First-principles data

With r2SCAN + Boltzmann transport with a constant mean free path, we obtain for hexagonal NbInS2 (P-6m2) (r2SCAN-relaxed structure) (remark: not checked against measurements) a transverse orbital magnetoresistance Δρ/ρ at Bλ = 100 T nm (averaged over three axes) of 1.3 %, a transverse orbital magnetoresistance Δρ/ρ at Bλ = 1000 T nm (averaged over three axes) of 41 %, a three-axis-averaged longitudinal orbital magnetoresistance at Bλ = 100 T·nm of 0.39 % and a three-axis-averaged longitudinal orbital magnetoresistance at Bλ = 1000 T·nm of 8.0 %.
Calculations on Mo(CO)6(ads) → Mo(CO)5(ads) + CO(ads) on Mo3Si(110) with Si termination with harmonic transition-state theory on rev-vdW-DF2 (remark: this method missed its lab check on barriers; a bond is so stretched that an adsorbate may be little more than its pieces) yield a log10(k_rev/s⁻¹) at 300 °C, per site at unit coverages of -12.3.
With optB88-vdW//r2SCAN+rVV10, we obtain for ethanol adsorbed on amorphous HfO2 with 6.7 OH per nm² (1.19 nm² cell) (remark: not checked against measurements; one patch of a glass that a learned potential made) a ΔE_ads for the molecularly adsorbed state (negative = stable) of -1.20 eV.
With HSE06 on r2SCAN+rVV10 geometries, we obtain for wurtzite Al0.75Sc0.25N doped with 16.7% Y on the cation sites ((0001) epitaxial film, -1% biaxial strain, alloy modeled by one Al28Sc12Y8N48 SQS, polarization reversal of 48 formula units along the lowest path found without constraints) a calculated energy gap (at the transition state) of 3.84 eV.
Calculations on the gas-phase reaction Mo(NtBu)2(OiPr)2 → Mo(NtBu)2H(OiPr) + Me2CO with transition-state theory on PBE0-D3(BJ) (remark: not checked against measurements) yield a lg(k∞/s⁻¹) at T = 200 °C of -3.3, a lg(k∞/s⁻¹) at T = 300 °C of -0.3 and a lg(k∞/s⁻¹) at T = 400 °C of 1.8.
Calculations on aqueous-phase Si–H scission by OH⁻ in the Si(SiH3)2(OH)-H cluster model of Si (microsolvated by 3 extra waters, 1 mol/L etchant, associative route) with r2SCAN-D4/SMD//B3LYP-D4 (remark: this method missed its lab check) yield a ΔG‡(25 °C, largest rise from reactants or any earlier minimum) of 55.7 kJ/mol and a log10 of the pseudo-first-order Eyring rate constant per bond in s⁻¹ at 25 °C and 1 mol/L etchant of 3.0.
With r2SCAN+rVV10//rev-vdW-DF2, we obtain for the reaction CH2NH* → CHNH* + H* on Si-terminated NiSi2(111) (remark: the same calculation in rev-vdW-DF2 missed its lab check) an activation energy from the adsorbed reactant of 0.99 eV and an E_TS relative to the gas-phase reactant of -0.57 eV.
With optB88-vdW//rev-vdW-DF2, we obtain for SiF* + * → F* + Si* on Ru(0001), with * a surface site (remark: the same calculation in rev-vdW-DF2 missed its lab check) an activation energy from the adsorbed reactant of 1.69 eV.
With PBEsol on r2SCAN+rVV10 geometries, we obtain for the anatase polymorph of TiO2 doped substitutionally with 1 Be (for Ti) and interstitially with 2 H per 8 formula units (most stable arrangement identified, P1 cell fully relaxed at 0 GPa, ideal anatase axis convention with a ≤ b) (remark: not checked against measurements) an average Born effective charge of Ti along the a axis of 6.30 e, a ⟨Z*_bb⟩ of Ti of 5.82 e, a mean Ti Born charge Z* parallel to the c axis of 5.31 e, an average Born effective charge of Be along the a axis of 2.56 e, a ⟨Z*_bb⟩ of Be of 2.09 e and a mean Be Born charge Z* parallel to the c axis of 2.37 e.
Calculations on the formation of HCl and SiF(OH)2(OSiH3) from HF and SiCl(OH)2(OSiH3) in aqueous solution (un-ionized molecules at 1 M in pure water, without explicit solvation) with ωB97M-V/C-PCM//B3LYP-D4 (remark: checked against only a few measurements) yield a free-energy change ΔG from reactants to products at 25 °C of -48.1 kJ/mol.
Calculations on atomic N adsorbed on bare TiN(100) (coverage 0.86 per nm²) with rev-vdW-DF2 (remark: a bond of the surface opens) yield a shortest N_ads–Ti_surf bond distance of 2.15 Å.
Calculations on the gas-phase reaction Hf(NCO)(NMe2)3 → Hf(NMe2)3 + NCO with a collision-limit estimate on CCSD(T)//PBE0-D3(BJ) (remark: not checked against measurements) yield an upper-bound log10 k(p→∞) at 200 °C, with k in s⁻¹ of -42.1, an upper-bound log10 k(p→∞) at 300 °C, with k in s⁻¹ of -31.5 and an upper-bound log10 k(p→∞) at 400 °C, with k in s⁻¹ of -24.0.